First-principles data

SG4 gives the (11-20) surface of CaMg5As4 [P-3m1] (8.6 Å film) an electron affinity of 3.37 eV. mTASK predicts that SrAuP [Pmmm] has a density of states within about 0.4 eV of the Fermi energy of 0.161 states/eV per atom. optB86b-vdW predicts that RhPt2Al3 (110) [P4/mmm, no. 123] (10.3 Å slab) (remark: doubtful: it includes the strain energy of another functional's geometry) has a surface energy of 1.55 J m-2. PBEsol predicts that a (11-20) film of RbNaTlBi (about 11 Å thick (on the ordered crystal's own axes), with K for the outermost Na) has a mean NN distance of 3.255 Å, a thickness t measured between outermost atomic centres of 9.441 Å and a separation between a replacement atom and the closest atom in the rest of the thin film of 3.315 Å. vdW-DF2 gives Cl substituting for P (Cl_P) (6-fold site) in TiCo6P4 [P-6m2, no. 187] (1 out of 12) (remark: doubtful: it includes the strain energy of another functional's geometry) an energy of substitution of 1.94 eV. HSE06 gives scheelite hafnium germanate (101) (8.8 Å slab) an electron affinity of 2.21 eV. BEEF-vdW predicts that nickel metasilicate (001) [C2/c, no. 15] (9.7 Å slab) (remark: doubtful: the cells may differ in a second way, such as a distortion that only some of them made, so their differences needn't come from the stated change) has an electron affinity of 6.01 eV. LDA predicts that CaMg2Cu4 (100) [I4/mmm, no. 139] (6.6 Å slab) (remark: doubtful: it includes the strain energy of another functional's geometry) has a surface energy of 1.31 J m-2.